| crystal | space group | case | theory | N(E) within ~0.2 eV of E$_{F}$ [states/eV per atom] | spin polarisation in the vicinity of the Fermi level [%] | maximum spin magnetic moment on a single atom [μ_B] |
|---|---|---|---|---|---|---|
| FeCo (010) | Amm2, no. 38 | film thickness 6.0 Å | GGA-PBE | 0.930 | -61.98 | 2.811 |